First-principles data

Calculations on Ga4SnO7 (space group Pmn21) with r2SCAN meta-GGA yield a gallium 4s occupation number per atom of 0.5, a normalized first moment of the occupied Ga 4s projected density of states about the VBM of -6.22 eV, a gallium 4p occupation number per atom of 0.8, a normalized first moment of the occupied Ga 4p projected density of states about the VBM of -3.90 eV, a tin 5s occupation number per atom of 1.6 and a normalized first moment of the occupied Sn 5s projected density of states about the VBM of -3.43 eV.

With HSE06 hybrid DFT, we obtain for C$_{5}$H$_{11}$GdO$_{8}$ (space group P2$_{1}$/m) a theoretical bandgap energy of 6.82 eV.

With r2SCAN meta-GGA, we obtain for Y$_{2}$FeGe$_{2}$ (space group C2/m) a mean atomic volume of 20.4 Å3/atom.

With r2SCAN meta-GGA, we obtain for W$_{2}$Mo (space group P$\bar{3}$m1) a partial DOS of W 5d states at E$_{F}$ per eV and W atom of 0.36 and a partial DOS of Mo 4d states at E$_{F}$ per eV and Mo atom of 0.40.

Calculations on LiTlSr$_{2}$Br$_{6}$ (space group R3) with r2SCAN+rVV10 yield a basal-plane hole effective mass of 5.8 mₑ and a hole effective mass along the c axis of 5.5 mₑ.

Calculations on Y3Al4 (space group Cmcm) with r2SCAN meta-GGA yield an yttrium 4d occupation number per atom of 2.0, a DOS-weighted average of E − E$_{F}$ over occupied Y 4d states of -1.46 eV, an aluminum 3p occupation number per atom of 2.4 and a DOS-weighted average of E − E$_{F}$ over occupied Al 3p states of -2.31 eV.

Calculations on Ti$_{3}$WAl (space group C2/m) with r2SCAN meta-GGA yield an elastic modulus c$_{11}$ of 253 GPa, an elastic modulus c$_{12}$ of 78.9 GPa, an elastic modulus c$_{13}$ of 80.2 GPa, an elastic modulus c$_{22}$ of 232 GPa, an elastic modulus c$_{23}$ of 121 GPa and an elastic modulus c$_{33}$ of 208 GPa.

Calculations on Gd3LuV4O16 (space group C222) with r2SCAN meta-GGA yield an onset of opposite-spin states below the top of the valence band of 0.01 eV and a CBM offset between the two spin channels of 0.03 eV.